Calculations on wz-AlN:Sr,Si with 12.5% Sr and 12.5% Si as percentages of all cation sites (σ = 0, single SQS configuration, Al36Sr6Si6N48) with r2SCAN yield a static permittivity perpendicular to c (at fixed strain) of 9.45 and a static permittivity along c (at fixed strain) of 10.30.
Calculations on the initial uptake of MoO2Cl2 after the inhibitor butylphosphonic acid (100 Pa; a full layer wherever it stays) on bare Mo(110) versus methylated amorphous SiO2 (a model of SiOCH), with 2.8 Si-CH3 and 1.4 OH per nm² (precursor at 10 Pa) with transition-state theory on rev-vdW-DF2//r2SCAN+rVV10 (no better than guessing on published processes) (remark: this method missed its lab check on sticking probabilities; first steps on ideal surfaces, not a film's selectivity; one patch of a glass that a learned potential made; the slab may have a lower form; this approach missed its lab check on selectivity; uptake on SiOCH is rough) yield a log10 of the uptake rate on Mo(110) over that on SiOCH (250 °C) of -27.0.
With r2SCAN + a Boltzmann size-effect model, we obtain for Nb2B3 (space group Cmcm) (monocrystalline with (110) top facet, current flow along [001], zero surface specularity) (remark: not checked against measurements; its bulk resistivity comes from a calculation that missed its lab check) a thin-film resistivity at 295 K (5 nm thick) of 18.3 μΩ cm, a thin-film resistivity at 295 K (10 nm thick) of 13.6 μΩ cm and a thin-film resistivity at 295 K (20 nm thick) of 11.1 μΩ cm.
With r2SCAN, we obtain for Zr on Ti's site in amorphous TiN (mean over sites) (remark: not checked against measurements; a learned potential made the glass) a substitution energy (against bulk Zr and bulk Ti) of 0.00 eV.
With r2SCAN+rVV10, we obtain for the BH3/NiAl(110) adsorption system with a bare substrate (undissociated, 1.08 molecules/nm²) (remark: this method missed its lab check; counts from the monomer, though the vapour can be largely dimers) an adsorption energy (negative if bound) of -1.86 eV.
With r2SCAN+rVV10, we obtain for one Sr atom on suspended single-layer h-BN with a 21.8° tilt GB made of 5-7 rings, B-B bonded (at the energy maximum along the penetration reaction coordinate) a height above the sheet's mid-plane of 0.16 Å, a Bader charge of Sr of 1.45 e, a Hirshfeld moment of Sr of 0.11 μB, a net spin moment of 0 μB, a shortest Sr-N distance of 2.20 Å and a shortest Sr-B distance of 2.38 Å.
With HSE06 + Boltzmann transport with a constant mean free path, we obtain for 1H-AlCaSi (at the r2SCAN equilibrium geometry) (remark: not checked against measurements) a transverse orbital magnetoresistance Δρ/ρ (averaged over three axes, with field times mean free path at 100 T nm) of 0.42 %, a transverse orbital magnetoresistance Δρ/ρ (averaged over three axes, with field times mean free path at 1000 T nm) of 19 %, a longitudinal orbital magnetoresistance Δρ/ρ (averaged over three axes, with field times mean free path at 100 T nm) of 0.22 % and a longitudinal orbital magnetoresistance Δρ/ρ (averaged over three axes, with field times mean free path at 1000 T nm) of 12 %.
With HSE06, we obtain for B(Sn) in romarchite (SnO) (remark: this method missed its lab check) a highest stable charge of 1 e and a lowest stable charge of 0.00 e.